Task: estimate the HSE06 on r2SCAN geometries result for an O atom (bonded to 4 Zn; 3.00 Å from the defect) at an O vacancy holding two H (charge +2; as one H on metal and a hydroxyl; the missing O was bonded to 4 Zn; nearest metals Zn at 1.8 Å, Zn at 1.9 Å, Zn at 2.1 Å, Zn at 2.4 Å and Zn at 3.4 Å) in amorphous GaZnO_x (Ga/Zn = 1/2) (remark: such values missed their lab check; a learned potential made the glass).
Answer: quadrupole coupling C_Q of ¹⁷O -2.83 MHz

Task: estimate the LAK on r2SCAN geometries result for an O atom (bonded to 3 Ga; 3.81 Å from the defect) at interstitial H (charge +1; as a hydroxyl; nearest metals Ga at 2.3 Å, Ga at 2.4 Å, Ga at 2.7 Å, Ga at 2.9 Å and Ga at 3.0 Å) in amorphous GaZnO_x (Ga/Zn = 5/1) (remark: such values missed their lab check; a learned potential made the glass).
Answer: quadrupole coupling C_Q of ¹⁷O 6.22 MHz